Formula  Space group  Theory  Remark  Result
BiOF  R-3m  DFT-r2SCAN  -  formation energy from the elements -1.91 eV per atom
half-Heusler RhTiSb  -  r2SCAN+rVV10  without LO-TO splitting  highest Γ-point phonon frequency 235 cm⁻¹